Computed values

* Pt<sub>2</sub>Fe<sub>5</sub> (I4/mmm), pH: 0, face: (0 0 1): RPBE H adsorption potential (RPBE) 0.10 V, RPBE-calculated H* electrosorption valency 1, U<sub>ads</sub>(OH, RPBE) 0.77 V, electrosorption valency of OH (RPBE) -1